When a free-standing [0001] nanowire (d = 0.44 nm) of Al₃Pt₂ (space group P3̄m1, #164) (wire stoichiometry Al₃Pt₂, 5 atoms in the 1D unit cell) is calculated with PBEsol on rescaled r2SCAN geometries (remark: not checked against measurements), the formation energy per atom relative to the parent bulk crystal at 0 K is 1.625 eV per atom and the effective surface energy γ_eff at 0 K (excess energy per nominal area) is 1.81 J m⁻².